Computed values

formula  space group  functional  result
Ir8YLa3  R3m  r²SCAN  EFG tensor eigenvalue Vzz for Y -0.21 ×10²¹ V/m²; η of the EFG at Y 0.00
Cs2Li2SnCl6  C2/m  r2SCAN+rVV10  valence-band separation Ev1 − Ev2 1.63 eV